Compound; Case; Method; Remark; +4/+3 CTL referenced to the VBM of amorphous In2O3 [eV]; +3/+2 CTL referenced to the VBM of amorphous In2O3 [eV]
O vacancy with added N near the amorphous HfO2/amorphous In2O3 interface; 1.0 Å into the amorphous HfO2 from interface 1; HISS; "one site in one model; a metastable level in HSE06; includes a wider rearrangement of the stack; the same calculation in HSE06 missed its lab check"; 1.85; 2.06